Simulation summary

With RPBE, we obtain for diffusion of the interstitial B along the coincidence interface of RuAl(110) with Ti-terminated TiN(111) (matched at 13:21 surface cells, rotated by 11.3°, TiN strained by 1.7% and -1.2%) (remark: the same calculation in r2SCAN missed its lab check; an idealized interface) a segregation energy relative to the same defect in bulk RuAl (negative = favourable) of -0.99 eV.

With r²SCAN, we obtain for diffusion of the Ru vacancy along the coincidence interface of RuAl(110) with O-terminated α-quartz SiO2(0001) (matched at 10:6 surface cells, rotated by 0°, SiO2 strained by 1.1% and -1%) (remark: this method missed its lab check; an idealized interface; the host has moments that may be an artifact; not relaxed in its magnetic state; the interface was relaxed in a higher electronic state) a segregation energy relative to the same defect in bulk RuAl (negative = favourable) of -2.66 eV.

With PBEsol, we obtain for diffusion of the interstitial H along the coincidence interface of RuAl(110) with Ta-terminated WC-type TaN(0001) (matched at 6:10 surface cells, rotated by 24.7°, TaN strained by 1.6% and -0.5%) (remark: the same calculation in r2SCAN missed its lab check; an idealized interface) a segregation energy relative to the same defect in bulk RuAl (negative = favourable) of -0.42 eV.